DFT results

Q: What does r2SCAN meta-GGA give for Li_i at the 30° Si-core Shockley partial in cubic SiC (space group #216) (Burgers vector 1/6⟨112⟩, line along ⟨110⟩, glide plane (111), core structure: glide set, with its core atoms paired along the line, one defect per 12.3 Å of line) (remark: this method missed its lab check in Si)?
A: The dislocation binding energy for a Fermi level 0.49 eV above the valence band maximum, positive if attractive is 0.83 eV and the dislocation binding energy for a Fermi level 1.72 eV above the valence band maximum, positive if attractive is 0.83 eV.

Q: What does r2SCAN meta-GGA give for As_i at the interstitial-type Frank partial in cubic Si (space group #227) (Burgers vector 1/3⟨111⟩, line along ⟨110⟩, fault plane (111), core structure: 5/7 ring, with every atom fourfold, one defect per 15.4 Å of line) (remark: this method missed its lab check)?
A: The dislocation binding energy for a Fermi level 0.16 eV above the valence band maximum, positive if attractive is 2.93 eV and the dislocation binding energy for a Fermi level 0.42 eV above the valence band maximum, positive if attractive is 2.67 eV.